Calculated properties

formula  space group  system  experiment  functional  remark  result
Ge₂SSe₃  -  isolated sheet  -  GGA-PBE  -  electronic DOS in a window of about ±0.2 eV centered on the Fermi energy 0.206 states/eV per atom
YScSb₄  Amm2  -  -  r2SCAN+rVV10  -  electronic DOS in a window of about ±0.2 eV centered on the Fermi energy 0.484 states/eV per atom
HfTe2  P-3m1  -  -  PBE+D3(BJ)  -  electronic DOS in a window of about ±0.2 eV centered on the Fermi energy 0.301 states/eV per atom; mean magnitude of the group velocity on the Fermi surface 5.072 10⁵ m/s
TaSnS₂Se₂  -  isolated sheet, -0.8% biaxial strain in its plane  -  DFT-LDA  -  electronic DOS in a window of about ±0.2 eV centered on the Fermi energy 0.403 states/eV per atom; elastic strain energy 0.788 meV atom⁻¹; mean in-plane 2D stress (positive = tensile) -0.534 N/m
PtCrO₂  R-3m  -  -  DFT-LDA  not the ground state; doubtful  electronic DOS in a window of about ±0.2 eV centered on the Fermi energy 0.251 states/eV per atom; spin polarization around the Fermi energy 19.93 %
A15 Mo₃Ga  -  +0.75% uniaxial strain along [001]  -  r2SCAN meta-GGA  -  electronic DOS in a window of about ±0.2 eV centered on the Fermi energy 0.428 states/eV per atom; elastic strain energy 0.932 meV atom⁻¹; tension-positive uniaxial stress 2.833 GPa
MnZn  Pm-3m  on the lattice of AgZn  unstrained Mn0.50Zn0.50 (alloy, β1, CsCl type, Pm-3m): ordered moment = 3.4 μB (for Mn, canted, total Mn moment, neutron diffraction)  revPBE  -  electronic DOS in a window of about ±0.2 eV centered on the Fermi energy 0.675 states/eV per atom; mean magnitude of the group velocity on the Fermi surface 4.717 10⁵ m/s; spin polarization around the Fermi energy -50.25 %; largest single-site spin moment (m_max) 3.834 μB
ScNbH₂  Pmmm  +3.6% biaxial strain in the (100) plane, other dimensions held  -  r2SCAN meta-GGA  -  electronic DOS in a window of about ±0.2 eV centered on the Fermi energy 0.388 states/eV per atom
SrLaFe₂O₆  P4/mmm  -  -  GGA-PBEsol  -  electronic DOS in a window of about ±0.2 eV centered on the Fermi energy 0.311 states/eV per atom; spin polarization around the Fermi energy -48.30 %; largest single-site spin moment (m_max) 2.675 μB
Pt3Se4Te2  C2/m  at 1 GPa  -  DFT-LDA  doubtful  electronic DOS in a window of about ±0.2 eV centered on the Fermi energy 0.307 states/eV per atom
TiTaRe₂  Pmmm  -  -  DFT-LDA  -  electronic DOS in a window of about ±0.2 eV centered on the Fermi energy 0.502 states/eV per atom; mean magnitude of the group velocity on the Fermi surface 6.262 10⁵ m/s
HfTiNb₂N₄  P2/m  -1.5% biaxial strain in the (001) plane  -  GGA-PBE  -  electronic DOS in a window of about ±0.2 eV centered on the Fermi energy 0.415 states/eV per atom; elastic strain energy 7.256 meV atom⁻¹; mean in-plane stress (negative in compression) -7.178 GPa
NbSi4C3Ge2  P3m1  at 12 GPa  -  GGA-PBE  -  electronic DOS in a window of about ±0.2 eV centered on the Fermi energy 0.344 states/eV per atom
Mo₄RuCo  R-3m  at 6 GPa  -  GGA-PBE  -  electronic DOS in a window of about ±0.2 eV centered on the Fermi energy 1.274 states/eV per atom
ZrMo2NbN4  Cmmm  on the lattice of ZrTi2NbN4  -  DFT-LDA  -  electronic DOS in a window of about ±0.2 eV centered on the Fermi energy 0.577 states/eV per atom
TaW₂  Fmmm  +1.5% biaxial strain in the (001) plane, other dimensions held  -  DFT-LDA  -  electronic DOS in a window of about ±0.2 eV centered on the Fermi energy 0.447 states/eV per atom; mean magnitude of the group velocity on the Fermi surface 7.848 10⁵ m/s; elastic strain energy 14.20 meV atom⁻¹; mean in-plane stress (negative in compression) 9.236 GPa
InBi  Fm-3m  -  -  DFT-LDA  -  electronic DOS in a window of about ±0.2 eV centered on the Fermi energy 0.620 states/eV per atom; mean magnitude of the group velocity on the Fermi surface 11.25 10⁵ m/s
NiSc  Pm-3m  -  -  DFT-LDA  -  electronic DOS in a window of about ±0.2 eV centered on the Fermi energy 0.620 states/eV per atom; mean magnitude of the group velocity on the Fermi surface 6.287 10⁵ m/s
GaAl  Cm  +6.75% shear strain between [001] and [010]  -  rev-vdW-DF2  -  electronic DOS in a window of about ±0.2 eV centered on the Fermi energy 0.384 states/eV per atom
Ni₂Ga₃  P-3m1  -  -  LDA (VWN)  -  electronic DOS in a window of about ±0.2 eV centered on the Fermi energy 0.303 states/eV per atom
PtZn  P6₃/mmc  on the lattice of PtSn  -  revTPSS  doubtful  electronic DOS in a window of about ±0.2 eV centered on the Fermi energy 0.339 states/eV per atom
Zr2Te3  R-3  +1.5% uniaxial strain along [0001], other dimensions held  -  GGA-PBE  -  electronic DOS in a window of about ±0.2 eV centered on the Fermi energy 0.481 states/eV per atom
CoNiO₂  R-3m  -2.4% biaxial strain in the (0001) plane  -  GGA-PBEsol  -  electronic DOS in a window of about ±0.2 eV centered on the Fermi energy 0.496 states/eV per atom; mean magnitude of the group velocity on the Fermi surface 1.752 10⁵ m/s; spin polarization around the Fermi energy -96.00 %; largest single-site spin moment (m_max) 2.253 μB; elastic strain energy 5.901 meV atom⁻¹; mean in-plane stress (negative in compression) -5.264 GPa
CoCu₃Al₃  R3m  +1.2% biaxial strain in the (0001) plane  -  GGA-PBEsol  -  electronic DOS in a window of about ±0.2 eV centered on the Fermi energy 0.496 states/eV per atom; spin polarization around the Fermi energy -13.81 %; largest single-site spin moment (m_max) 0.577 μB; elastic strain energy 2.751 meV atom⁻¹; mean in-plane stress (negative in compression) 2.967 GPa
TiTa  Cmmm  -  -  RPBE  -  electronic DOS in a window of about ±0.2 eV centered on the Fermi energy 1.701 states/eV per atom; mean magnitude of the group velocity on the Fermi surface 3.656 10⁵ m/s
W2MoN3  P-6m2  -  -  WC  -  electronic DOS in a window of about ±0.2 eV centered on the Fermi energy 0.534 states/eV per atom
Au3In  Pm-3m  -  -  GGA-PBE  -  electronic DOS in a window of about ±0.2 eV centered on the Fermi energy 0.319 states/eV per atom; mean magnitude of the group velocity on the Fermi surface 11.88 10⁵ m/s
AgSbTe₂  R-3m  -  -  r2SCAN meta-GGA  -  electronic DOS in a window of about ±0.2 eV centered on the Fermi energy 0.235 states/eV per atom; mean magnitude of the group velocity on the Fermi surface 6.779 10⁵ m/s
PtAg  P-6m2  +2.25% uniaxial strain along [0001], other dimensions held  -  r2SCAN meta-GGA  -  electronic DOS in a window of about ±0.2 eV centered on the Fermi energy 0.383 states/eV per atom; mean magnitude of the group velocity on the Fermi surface 9.137 10⁵ m/s; elastic strain energy 6.036 meV atom⁻¹; tension-positive uniaxial stress 5.330 GPa
ThFe₂  Fd-3m  -  -  DFT-LDA  -  electronic DOS in a window of about ±0.2 eV centered on the Fermi energy 1.587 states/eV per atom; spin polarization around the Fermi energy -46.07 %; largest single-site spin moment (m_max) 1.360 μB
IrCo₃GeSi₃  Pm  on the lattice of IrPt3GeSi3  -  optB88-vdW  -  electronic DOS in a window of about ±0.2 eV centered on the Fermi energy 0.754 states/eV per atom
MnFe₂Ni₃  P2/m  -1.5% biaxial strain in the (001) plane  -  AM05  -  electronic DOS in a window of about ±0.2 eV centered on the Fermi energy 1.033 states/eV per atom; spin polarization around the Fermi energy 26.24 %; largest single-site spin moment (m_max) 2.360 μB